1. Si_3≡C• defect near the interface of SiO₂ on the polar faces of 4H-SiC, 0.8 Å into the 4H-SiC from interface 2, the C face, (000-1), of 4H-SiC against SiO2, total charge 0, reaction: C-H → bare C + H in a nearby bond: RPBE + transition-state theory with a kT/h prefactor (remark: one path at one site in one model; the same calculation in HSE06 missed its lab check) log10 of the ZPE-corrected forward rate constant in s⁻¹ at 125 °C -28.6, log10 of the ZPE-corrected forward rate constant in s⁻¹ at 400 °C -11.4
2. theta-Al₂O₃ in C2/m, no. 12, Al vacancy, charge -1, spin 1, on the Al site with 4 O at a mean 1.77 Å, about C2h symmetry, nucleus: O with 2 Al at 1.89 Å, with the most spin, mean of 2 alike: r2SCAN on HSE06 geometries (remark: in a test radical the isotropic part was over 25% off the all-electron value) ¹⁷O isotropic hyperfine coupling constant -51.2 MHz, uniaxial hyperfine constant b of the oxygen-17 nucleus (A∥ = a + 2b) -63.8 MHz
3. clean w-ZnO(101̄0), reaction Zn* + 2 CH3OH(g) → Zn vacancy holding 2 H + Zn(OCH3)2(g) at a top Zn atom (originally bonded to 3 O), 1.34 nm² cell: rev-vdW-DF2//r2SCAN+rVV10 (remark: r2SCAN+rVV10 missed its lab check on which materials etch) overall reaction energy per atom removed 0.70 eV
4. amorphous In-Ga-Zn-O (In:Ga:Zn = 3:1:1), hydroxyl's O at interstitial H (charge +1): r2SCAN ΔSCF (remark: a learned potential made the glass; some sites include a lasting rearrangement of the glass) site-to-site variation (1σ) in the O 1s core-level shift across 16 sites 0.41 eV
5. bare Mo(110), Cl atom (in Cl4W; bonded to W, and to 3 Mo of the surface) of the adsorbed product of the step WCl5 → WCl4* + Cl*, coverage 0.89 per nm²: r2SCAN on r2SCAN+rVV10 geometries (remark: the product may have lower forms) initial-state Bader charge of Cl (no core hole) -0.64 e, net Bader charge of the core-ionized chlorine atom, core-hole charge included -0.11 e, core-hole-induced increase in the adsorbate's Bader electron count (overestimates CT) 0.63
6. amorphous HfO₂ surface with an OH density of 6.7 nm⁻², reaction O-[C4H12NSi]* + Hf(NMe2)4 → O-Hf(NMe2)3* + [C4H12NSi]NMe2 (Hf(NMe2)4 = tetrakis(dimethylamido)hafnium) at a full inhibitor layer of bis(dimethylamino)dimethylsilane (bound by SiMe2(NMe2)2 + H* → SiC4H12N* + C2H7N; 1.7 per nm²), less one molecule per cell,, 1.19 nm² cell: rev-vdW-DF2//r2SCAN+rVV10 (remark: not checked against measurements; from a constrained structure, not a true saddle; one patch of a glass that a learned potential made) transition-state energy relative to the separated reactants -0.08 eV, ΔE‡ (from the adsorbed state) 1.14 eV
7. isolated neutral Rb–Y atom pair, lowest electronic state found, relative to the separate atoms: scalar-relativistic LDA (remark: not checked against measurements) potential energy of interaction with the atoms 0.7 Å apart 712.9 eV, potential energy of interaction with the atoms 0.8 Å apart 451.3 eV, potential energy of interaction with the atoms 0.9 Å apart 297.2 eV, potential energy of interaction with the atoms 1 Å apart 199.1 eV, potential energy of interaction with the atoms 1.1 Å apart 136.0 eV, potential energy of interaction with the atoms 1.2 Å apart 93.73 eV
8. gas-phase reaction ZnCl2(thf) → ZnCl2 + THF, thf: tetrahydrofuran: a collision-limit estimate on CCSD(T)//PBE0-D3(BJ) (remark: not checked against measurements) log10 of the upper-bound first-order rate constant (s⁻¹) in the high-pressure limit at 200 °C 7.6, log10 of the upper-bound first-order rate constant (s⁻¹) in the high-pressure limit at 300 °C 9.3, log10 of the upper-bound first-order rate constant (s⁻¹) in the high-pressure limit at 400 °C 10.5
9. bare Mo(110) versus amorphous SiO2 with 4.1 OH per nm², initial uptake of Mo(CO)6 after the inhibitor C6H6 (100 Pa; a layer with a one-molecule gap in each cell wherever it stays), precursor at 10 Pa: transition-state theory on r2SCAN+rVV10 (no better than guessing on published processes) (remark: this method missed its lab check on sticking probabilities; first steps on ideal surfaces, not a film's selectivity; one patch of a glass that a learned potential made; the slab has a lower form; this approach missed its lab check on selectivity; uptake on Mo(110) may be too high) log10(R_Mo(110)/R_SiO₂) for uptake at 150 °C 9.9, log10(R_Mo(110)/R_SiO₂) for uptake at 250 °C 8.8, log10(R_Mo(110)/R_SiO₂) for uptake at 350 °C 8.1
10. gas-phase reaction GeH3(SiMe3) → GeH3 + SiMe3: a collision-limit estimate on ωB97M-V//PBE0-D3(BJ) (remark: not checked against measurements) log10 of the upper-bound first-order rate constant (s⁻¹) in the high-pressure limit at 200 °C -16.5, log10 of the upper-bound first-order rate constant (s⁻¹) in the high-pressure limit at 300 °C -10.5, log10 of the upper-bound first-order rate constant (s⁻¹) in the high-pressure limit at 400 °C -6.2
11. diamond-cubic Ge in Fd3̄m, no. 227, substitutional S dopant: HSE06 (remark: a charge may not be stable; this method missed its lab check) most positive stable charge 2 e
12. electron-induced dipolar dissociation of gaseous BF(OH) into BF⁺ and OH⁻: CCSD(T)//ωB97X-D3(BJ) (remark: not checked against measurements) 0 K thermochemical threshold energy 13.24 eV